Simulation summary

- orthorhombic O8 Ti3 V1 (Cmmm, No. 65), Bi replacing Ti (site 1 of 2), 1 out of 6: vdW-DF-cx (remark: doubtful: it includes the strain energy of another functional's geometry) substitution energy 7.09 eV
- hexagonal Nb1 S8 W3 (P-6m2, No. 187), Se replacing S (site 3 of 4), 1 out of 24: PBE+D3(BJ) (remark: doubtful) density of states within about 0.4 eV of the Fermi level 0.188 states/eV per atom
- NaYAgIn (P4mm): GGA-PBE lowest optical phonon at the zone centre (negative if imaginary) 74.92 cm⁻¹
- tetragonal Hf1 O6 Sr2 Zr1 (P4/mbm, No. 127), neutral Hf-site vacancy, 40-atom cell, chemical potentials of the pure elements: GGA-PBE formation energy 16.71 eV
- hexagonal C2 Mo1 Si1 (P63mc, No. 186), (11-20) face, 6.2 Å thick: GGA-PBEsol surface energy 2.06 J/m2
- monoclinic Hf1 O8 Si2 Zr1 (Pm, No. 6): GGA-PBE (remark: doubtful) hole mass (harmonic mean over directions) 2.626 m_e
- CoFe (P2/c): r²SCAN magnetic moment 2.29 μB/atom [measured: CoFe (CsCl type (B2), Pm-3m): saturation moment per atom = 2.35 μB (atomically ordered)]
- TaTiC2 (P4/mmm), (110) surface, 8.8 Å film: GGA-PBE work function 3.78 eV
- trigonal Al1 Ga1 N2 (P3m1, No. 156), (11-20) face, 4.8 Å thick: PET-OMat-S (machine-learned potential) surface energy 2.02 J/m2
- monoclinic Re4 S5 Se3 (Pm, No. 6): PBE+D3(BJ) formation energy -0.36 eV/atom
- Sc2 Se1 Te2, 2D form: r²SCAN+rVV10 electron affinity 4.74 eV
- InGa2N3 (P3m1), Mg substituting for Ga (site 2 of 4), 8.33% Mg: GGA-PBEsol lattice constant a 3.298 Å, lattice constant c 16.22 Å, mean distance from the doped site to its 4 nearest neighbours 2.090 Å, change in volume per atom 0.323 %
- CdI2-type MgI2 (P-3m1), sheet, 2 layers: HSE06@PBE ionization potential 6.97 eV
- monoclinic Ag1 F4 Li1 (P21/c, No. 14), (001) face, 4.0 Å thick: HSE06@PBE ionization potential 9.96 eV
- cubic Ge1 Hg1 V6 (Pm-3, No. 200), neutral Hg-on-Ge antisite, calculated in a cell of 32 atoms: GGA-PBEsol mean outward shift of the defect site's first shell of neighbours 0.121 Å, largest shift of a host atom 0.127 Å
- hexagonal Al1 B1 N1 P1 (P-6m2, No. 187): PBE+D3(BJ) lattice constant a 3.158 Å, lattice constant c 6.524 Å, density 2.439 g/cm³, mean distance to the nearest neighbour 1.823 Å, mean distance from P to its 3 nearest neighbours 1.823 Å
- trigonal Re1 S3 Se1 W1 (P3m1, No. 156): LAK spin polarisation near the Fermi level 84.83 %, largest spin moment on one atom 1.084 μB
- orthorhombic C1 Cs1 N1 S1 (Pnma, No. 62), (100) face, 4.0 Å thick: PBE0@PBE electron affinity 1.01 eV
- 3R-tantalum diselenide (R3m, No. 160), 2D form, 2 monolayers: r²SCAN+rVV10 density of states within about 0.2 eV of the Fermi level 0.754 states/eV per atom
- InGaN2 (P3m1): GGA-PBEsol elastic constant C44 59.84 GPa
- hexagonal Bi1 Mn2 Sb1 (P-6m2, No. 187), (11-20) face, 6.3 Å thick: GGA-PBE work function 4.22 eV
- orthorhombic Se2 Ti9 (Pbam, No. 55), (010) face, 15.3 Å thick: DFT-LDA work function 3.64 eV
- coloradoite (mercury telluride), (110) face, 9.2 Å thick: HSE computed smallest direct gap 1.339 eV [measured: bulk HgTe (zincblende, F-43m): band gap = 0.0 eV (298 K, zero-gap, direct)]
- hexagonal Cr1 Mo1 S4 (P-6m2, No. 187), neutral Cr-on-S antisite (next to 3 Cr), 24-atom cell, chemical potentials of the pure elements: r²SCAN+rVV10 (remark: doubtful) formation energy 2.23 eV